Ir7Ni (Fm-3m) | DFT (r2SCAN) | unit cell dimension a 7.634 Å
ScZrGe (P4/nmm), (001) surface, 15.0 Å film | hybrid DFT (HSE06) | work function φ 3.11 eV
Ag3 Sn1 (P63/mmc), neutral interstitial nitrogen atom (N_i), cell size N_atoms = 24 | MGGAC | mean density of states in a window of roughly ±0.4 eV centred on EF 0.278 states/eV per atom
Al1 Au1 (P-6m2), substitutional germanium impurity at the aluminum site (Ge_Al), 1/12 substitution | hybrid DFT (HSE06) | mean density of states in a window of roughly ±0.4 eV centred on EF 0.235 states/eV per atom
MgTaZnSn (P-1) | DFT (PBEsol) | unit cell dimension a 4.019 Å | lattice constant b 4.210 Å | unit-cell edge length c 4.204 Å | density ρ 9.087 g/cm3 | mean nearest-neighbour distance 2.907 Å | average distance between Ta and its 12 nearest neighbours 2.931 Å
Au1 Br1 Cl3 Na5 (Cm) | DFT (PBEsol) | cell volume per atom 23.6 Å3/atom
Fe1 Mg4 Pd4 Pt5 (C2/m), small pair separation | PET-OMat-S (machine-learned potential) | defect pairing energy (negative when pairing is favourable) 0.150 eV
F6 Pd1 Sb1 (Fm-3m) | DFT (r2SCAN) | mean density of states in a window of roughly ±0.2 eV centred on EF 0.740 states/eV per atom